Calculated properties

GeTiO4 (No. 65), V_Ti^0, 24-atom host supercell; HSE06; computed largest gap near EF: 2.399 eV; computed ε(lowest unoccupied) − ε(highest occupied): 0.169 eV; total spin moment ms of the cell: 4 μ_B; largest on-site spin moment: 0.674 μ_B
InAlSe2 (No. 8); PBE+D3(BJ); computed largest gap near EF: 1.218 eV; computed ε(lowest unoccupied) − ε(highest occupied): 1.218 eV
Mo2S3Te (No. 156); PBE+D3(BJ); computed largest gap near EF: 0.305 eV; computed ε(lowest unoccupied) − ε(highest occupied): 0.305 eV
Al2PAs (P3m1), neutral P-on-As antisite, 36-atom cell; HSE06@PBE; computed largest gap near EF: 2.427 eV; computed ε(lowest unoccupied) − ε(highest occupied): 2.427 eV